Simulation summary

Within r²SCAN, Ga₅AlP₄Bi₂ [No. 25] (cell parameters taken from Ga₅AlP₄Sb₂) (remark: doubtful: the gap is so narrow that the bands may be crossed or inverted) is found to have a computed band gap of 0.12 eV.